| Compound | Case | Method | Remark | Zr-O distance at the transition state (a bond that the reaction forms) [Å] | H-O distance at the transition state (a bond that the reaction forms) [Å] | H-Cl distance at the transition state (a bond that the reaction forms) [Å] | O-H distance at the transition state (a bond that the reaction breaks, shorter of two) [Å] | O-H distance at the transition state (a bond that the reaction breaks, longer of two) [Å] | Zr-Cl distance at the transition state (a bond that the reaction breaks) [Å] |
|---|---|---|---|---|---|---|---|---|---|
| non-crystalline SiO$_{2}$ bearing 4.1 surface OH groups per nm² | reaction (O)2ZrCl2* + H2O → (O)2ZrCl(OH)* + HCl (co-reactant's ligand exchange; following O-H* + ZrCl4 → O-ZrCl3* + HCl and then O-H* + O-ZrCl3* → (O)2ZrCl2* + HCl; the grafted Zr is bonded to two O and one OH of the surface), 1.45 nm² cell | r2SCAN+rVV10 | one patch of a glass that a learned potential made | 2.00 | 1.02 | 1.44 | 1.36 | 1.56 | 2.76 |